Task: estimate the HISS result for the (100) surface of CsCo3O6 (space group C2/m) (9.4 Å film) (remark: doubtful: this k-mesh is coarse for a metal).
Answer: ionization potential (IP) 6.59 eV

Q: What does TASK give for the (1 0 0) tetragonal Si7C surface (space group I-42m) (12.9 Å thick layer)?
A: The ionization potential (IP) is 4.75 eV.

Task: estimate the PBEsol result for the (0 1 0) monoclinic ordered Cd0.25Zn0.75S0.5Se0.5 surface (space group Cm) (9.9 Å thick layer).
Answer: ionization potential (IP) 5.82 eV

Task: estimate the LDA result for the (1 1 0) monoclinic Cs2HfCl4Br2 surface (space group C2/m) (12.7 Å thick layer).
Answer: ionization potential (IP) 6.21 eV

Task: estimate the r2SCAN result for a (0001)-oriented surface of rhombohedral scandium telluride (Sc2Te3) (space group R-3c) (13.2 Å thick layer).
Answer: ionization potential (IP) 5.83 eV

Q: What does HSE06 give for the (1 1 0) pyrite-type ZnO2 surface (5.2 Å thick layer)?
A: The ionization potential (IP) is 6.14 eV.

Task: estimate the PBEsol result for a (0 1 0)-oriented surface of orthorhombic palladium nickel telluride (PdNiTe) (space group Pnma) (3.7 Å thick layer).
Answer: ionization potential (IP) 4.52 eV

Q: What does PBEsol give for a 2D slab of ordered In0.5Ga0.5S0.5Te0.5 (remark: doubtful)?
A: The ionization potential (IP) is 5.98 eV.

Q: What does r2SCAN give for the (100) surface of Ba2ZnAsSb (space group P21/m) (14.9 Å film)?
A: The ionization potential (IP) is 3.09 eV.

Task: estimate the HISS result for a (11-20) surface slab of rubidium potassium beryllium arsenide (Rb2K2BeAs2) (slab thickness of about 8 Å, indexed in the ordered cell, Be atoms nearest the surface replaced with Fe).
Answer: ionization potential (IP) 2.95 eV

Task: estimate the HSE06 result for the (010) surface of Rb2TiF5 (space group Immm) (6.3 Å film).
Answer: ionization potential (IP) 3.81 eV

Task: estimate the r2SCAN result for the (11-20) rhombohedral CsO3Cl surface (space group R3m) (6.3 Å thick layer).
Answer: ionization potential (IP) 6.61 eV